First-principles data

Compound; Space group; Case; Functional; Remark; Result
SnZnSe2; P3m1, no. 156; -; r2SCAN+rVV10; -; "lattice constant a 3.993 Å; lattice constant c 15.94 Å; density 5.161 g/cm³; mean distance to the nearest neighbour 2.551 Å"
PdZnO2; R-3m, no. 166; -; DFT (r2SCAN); -; "density 7.327 g/cm³; mean distance to the nearest neighbour 1.954 Å; lattice constant a 2.969 Å; lattice constant c 18.14 Å; mean distance from the Zn site to its 6 nearest neighbours 2.035 Å"
natrochalcite-type RbH3Cu2S2O10; -; -; DFT (PBEsol); not the ground state; calculated band gap 0.33 eV
Ca2Ge4Se3S3; P2/m, no. 10; -; DFT (LDA); -; lowest optical phonon at the zone centre (negative if imaginary) -71.87 cm⁻¹
Ir4CuNi3; Amm2; -; BLYP; -; density of states within about 0.4 eV of the Fermi level 1.321 states/eV per atom
C16H48Ge4In2P2; P-1, no. 2; -; DD-r2SCANH; -; calculated smallest direct gap 6.422 eV
Ga7As6Sb; R3m, no. 160; +2% biaxial strain in the (0001) plane; DFT (r2SCAN); -; volume 24.4 Å³/atom
ZnSn3O4; P4mm; -; r2SCAN+rVV10; -; calculated smallest direct gap 1.369 eV
RuPt4NiSi4; Amm2, no. 38; +1% uniaxial strain along [100]; PET-OMat-S (machine-learned potential); -; "energy relative to the unstrained cell 0.939 meV/atom; uniaxial stress, positive in tension 2.056 GPa"
MnRh2WO8; Cmmm, no. 65; -3.6% biaxial strain in the (100) plane; DFT (LDA); -; "density of states within about 0.4 eV of the Fermi level 0.447 states/eV per atom; spin polarisation near the Fermi level 7.00 %; largest spin moment on one atom 2.251 μB"
V2Sn2S3Se5; P3m1, no. 156; spins ferromagnetic; DFT (LDA); -; net magnetic moment 0.18 μB/atom
Zn2Zr3O8; C2/m, no. 12; -; DFT (r2SCAN); -; hole mass (harmonic mean over directions) 1.498 m_e